| Crystal | Space group | System | Theory | Remark | Work function [eV] |
|---|---|---|---|---|---|
| Ru1 Sb2 Y6(10-10) surface | No. 189 | 7.0 Å film | HSE06 | - | 2.86 |
| orthorhombic perovskite YbVO3(001) surface | - | 5.2 Å film | PBEsol | - | 3.37 |
| Au2 Ca1 Ga2 Sr1(11-20) surface | No. 164 | 9.1 Å film | HSE06 | - | 3.31 |
| Ag2 Ba4 N1(010) surface | No. 11 | 3.8 Å film | MS-PBEl | doubtful: the cells may differ in a second way, such as a distortion that only some of them made, so their differences needn't come from the stated change | 2.19 |
| Ta5W4Mo | P4/mmm | (101) surface, 12.6 Å film | HSE06 | - | 4.00 |
| Pd2 Ta1(001) surface | No. 139 | 16.7 Å film | HSEsol | - | 5.34 |
| Pd8AgZn2 | - | (010) film, about 10 Å thick (on the ordered crystal's own axes), with Pt for the outermost Pd | PBEsol | - | 5.36 |
| Cu1 Ti2 W1(110) surface | No. 123 | 8.9 Å film | HSE06 | - | 4.51 |